antimonselite (Sb2Se3), Pd_{Sb}, Wyckoff 4c, CN = 5 (Se), d_avg = 2.84 Å
functional: r2SCAN+rVV10
closest palladium–selenium distance, charge state +1: 2.43 Å
displacement of Pd from the lattice site in charge state +1: 0.31 Å
closest palladium–selenium distance, charge state 0: 2.52 Å
displacement of Pd from the lattice site in charge state 0: 0.32 Å
closest palladium–selenium distance, charge state -1: 2.50 Å
displacement of Pd from the lattice site in charge state -1: 0.15 Å